Calculated properties

- NbRh₃ (No. 221): DFT (r2SCAN) states at the Fermi level 0.50 per eV per atom
- Ga₂SeTe₃Zn (No. 1): r²SCAN+rVV10 mean Bader charge (Zn) 0.63 e, mean Bader charge (Ga) 0.78 e, mean Bader charge (Te) -0.48 e, mean Bader charge (Se) -0.75 e
- Co₃La₂ (No. 64): DFT (r2SCAN) colour CIELAB (L*) 81, colour CIELAB (a*) -1, colour CIELAB (b*) 1, colour CIELAB (C*) 1
- La₃Rh₄Si₄ (No. 71): DFT (r2SCAN) bulk modulus 127 GPa
- ZrNiP (P63/mmc): DFT (r2SCAN) absorption of a small sphere in water (400 to 700 nm) 13 μm²/μm³, absorption of a small sphere in water (700 to 1350 nm) 7.0 μm²/μm³
- InNaP₂Rb₂ (No. 72): hybrid DFT (HSE06) computed least direct gap 1.86 eV, computed band gap with spin-orbit coupling 1.79 eV
- CuNiPtZn (No. 216): DFT (r2SCAN) shear modulus 52.8 GPa, Young's modulus 145 GPa, Poisson ratio 0.38, density 12.6 g/cm³, hydrostatic bulk modulus 194 GPa, universal anisotropy index 4.9
- AlCuHf₂ (No. 38): DFT (r2SCAN) states at the Fermi level 0.86 per eV per atom